According to SevenNet-0 (machine-learned potential), ordered Mg$_{0.4}$Zn$_{0.6}$S$_{0.8}$Te$_{0.2}$ in R3m (+1.5% biaxial strain parallel to (0001), zero out-of-plane strain) has an energy relative to the unstrained cell of 4.025 meV/atom and a mean in-plane stress, positive in tension of 1.785 GPa. At the GFN1-xTB (tight binding) level, Al3P2As in P3m1 (+1.5% biaxial strain in the (0001) plane) shows an energy relative to the unstrained cell of 4.218 meV/atom and a mean in-plane stress, positive in tension of 2.038 GPa. At the MACE-MPA-0+D3(BJ) (machine-learned potential) level, ordered Al$_{0.5}$In$_{0.5}$SiS$_3$ in Cm (+2.4% uniaxial deformation along [100], cell otherwise fixed) shows an energy relative to the unstrained cell of 1.876 meV/atom and a uniaxial stress, positive in tension of 1.087 GPa. At the AM05 level, 4H-ZnS in P63mc (+1.2% uniaxial strain along [11-20]) shows an energy relative to the unstrained cell of 0.778 meV/atom and a uniaxial stress, positive in tension of 1.127 GPa. At the AM05 level, zinc blende Si$_{0.5}$Ge$_{0.5}$ (ε$_{biax}$ = -1% in the (110) plane) shows an energy relative to the unstrained cell of 2.598 meV/atom and a mean in-plane stress, positive in tension of -1.898 GPa. At the MACE-MPA-0+D3(BJ) (machine-learned potential) level, ilmenite-type MgGeO3 in R-3 (+1.5% biaxial strain in the (10-10) plane) shows an energy relative to the unstrained cell of 4.495 meV/atom and a mean in-plane stress, positive in tension of 4.742 GPa. According to PET-OMAD-S (machine-learned potential), Al2PSb in P3m1 (+1% biaxial strain in the (0001) plane) has an energy relative to the unstrained cell of 1.880 meV/atom and a mean in-plane stress, positive in tension of 1.224 GPa. According to Stillinger-Weber (force field), Cd4SSe2Te in R3m (+1% biaxial strain in the (10-10) plane) has an energy relative to the unstrained cell of 1.749 meV/atom and a mean in-plane stress, positive in tension of 0.958 GPa. According to PBE0-1/3, PbSnSSe in R3m (ε$_{biax}$ = +1.6% in the (0001) plane) has an energy relative to the unstrained cell of 0.611 meV/atom and a mean in-plane stress, positive in tension of 1.221 GPa. At the rVV10 level, ordered ScSi$_{0.5}$Ge$_{0.5}$Se$_3$ in R3 (ε$_{biax}$ = -3% in the (0001) plane) shows an energy relative to the unstrained cell of 16.46 meV/atom and a mean in-plane stress, positive in tension of -3.629 GPa. According to DFT (r2SCAN), ordered Mg$_{0.5}$Cd$_{0.25}$Zn$_{0.25}$Te in Pmm2 (+2.25% shear, axes [010] and [100]) has an energy relative to the unstrained cell of 0.491 meV/atom and a shear stress of 0.213 GPa. According to PET-OMAD-S (machine-learned potential), 2H-GaP (+3.6% biaxial strain parallel to (10-10), zero out-of-plane strain) has an energy relative to the unstrained cell of 28.69 meV/atom and a mean in-plane stress, positive in tension of 5.869 GPa. At the rVV10 level, Se$_4$O$_9$ in R-3 (-3% biaxial strain parallel to (0001), zero out-of-plane strain) shows an energy relative to the unstrained cell of 11.82 meV/atom and a mean in-plane stress, positive in tension of -5.519 GPa. According to r2SCAN+D3(BJ), InAl$_2$B$_2$As$_5$ in R3m (+2.25% shear, axes [11-20] and [0001]) has an energy relative to the unstrained cell of 1.314 meV/atom and a shear stress of 0.938 GPa. According to r2SCAN+D3(BJ), 2H-SnS$_2$ (uniaxial strain ∥ [1-100]: -1%) has an energy relative to the unstrained cell of 0.940 meV/atom and a uniaxial stress, positive in tension of -1.272 GPa. According to optB88-vdW, CdLa$_3$O in Pm-3m (+2% uniaxial deformation along [110], cell otherwise fixed) has an energy relative to the unstrained cell of 3.487 meV/atom and a uniaxial stress, positive in tension of 2.089 GPa. According to PET-OMat-S (machine-learned potential), ZnO in P3m1 (+2.4% biaxial strain in the (0001) plane, other dimensions held) has an energy relative to the unstrained cell of 12.53 meV/atom and a mean in-plane stress, positive in tension of 6.485 GPa. At the DFT-LDA level, BSi$_2$As in I-42d (ε$_{biax}$ = -0.5% in the (100) plane) shows an energy relative to the unstrained cell of 0.580 meV/atom and a mean in-plane stress, positive in tension of -1.145 GPa. According to rVV10, HfTeSe in C2/m (ε$_{biax}$ = +1.5% in the (100) plane) has an energy relative to the unstrained cell of 3.740 meV/atom and a mean in-plane stress, positive in tension of 1.414 GPa. According to MACE-MPA-0 (machine-learned potential), Sr$_4$SnTe$_5$ in I4/mmm (uniaxial strain ∥ [001]: +1.5%) has an energy relative to the unstrained cell of 2.034 meV/atom and a uniaxial stress, positive in tension of 1.145 GPa. According to DFT (r2SCAN), ordered Cd$_{0.6}$Zn$_{0.4}$S$_{0.8}$Se$_{0.2}$ in R3m (uniaxial strain ∥ [11-20]: -1%) has an energy relative to the unstrained cell of 0.434 meV/atom and a uniaxial stress, positive in tension of -0.594 GPa. At the PET-MAD-S 1.6 (machine-learned potential) level, Ti$_2$ZnN in P6$_3$/mmc (+2% biaxial strain parallel to (0001), zero out-of-plane strain) shows an energy relative to the unstrained cell of 10.87 meV/atom and a mean in-plane stress, positive in tension of 6.527 GPa. According to DFT-LDA, ordered In$_{0.75}$Ga$_{0.25}$Se$_{0.75}$S$_{0.25}$ in Cm (uniaxial strain ∥ [001]: +0.5%) has an energy relative to the unstrained cell of 0.140 meV/atom and a uniaxial stress, positive in tension of 0.340 GPa. According to DFT-LDA, VTe2 in P-3m1 (+3.6% shear strain between [1-100] and [0001]) (remark: doubtful) has an energy relative to the unstrained cell of 1.959 meV/atom and a shear stress of 0.789 GPa. According to AM05, C in Fd-3m (-1.5% uniaxial strain along [110], other dimensions held) has an energy relative to the unstrained cell of 4.985 meV/atom and a uniaxial stress, positive in tension of -18.70 GPa. According to WC, Cs$_2$K$_2$ZnP$_2$ in R-3m (ε$_{biax}$ = +1.5% in the (11-20) plane) has an energy relative to the unstrained cell of 1.805 meV/atom and a mean in-plane stress, positive in tension of 0.498 GPa. According to DFT (PBEsol), NaLa$_2$TaO$_6$ in P2$_1$/c (+1.5% shear, axes [010] and [100]) has an energy relative to the unstrained cell of 0.521 meV/atom and a shear stress of 0.812 GPa. According to r2SCAN+D3(BJ)-ATM+SOC, GeTiO$_4$ in Cc (ε$_{biax}$ = -2% in the (100) plane) has an energy relative to the unstrained cell of 0.624 meV/atom and a mean in-plane stress, positive in tension of -0.256 GPa. According to MACE-MPA-0+D3(BJ) (machine-learned potential), SmYO$_2$Br$_2$ in Imma (ε$_{biax}$ = +0.5% in the (001) plane) has an energy relative to the unstrained cell of 0.439 meV/atom and a mean in-plane stress, positive in tension of 0.665 GPa. At the DFT (PBEsol) level, Cu2HgGeS2Te2 in C2 (+2% biaxial strain in the (010) plane) shows an energy relative to the unstrained cell of 3.761 meV/atom and a mean in-plane stress, positive in tension of 1.274 GPa. At the PET-OMat-S (machine-learned potential) level, CaGe$_2$O$_5$ in P-1 (ε$_{biax}$ = +1% in the (100) plane) shows an energy relative to the unstrained cell of 1.915 meV/atom and a mean in-plane stress, positive in tension of 2.579 GPa. At the PET-MAD-S 1.6 (machine-learned potential) level, tetragonal Cu2ScAlSe4 in I-42m, No. 121 ((001)-plane biaxial strain: +1%) shows an energy relative to the unstrained cell of 0.862 meV/atom and a mean in-plane stress, positive in tension of 0.601 GPa.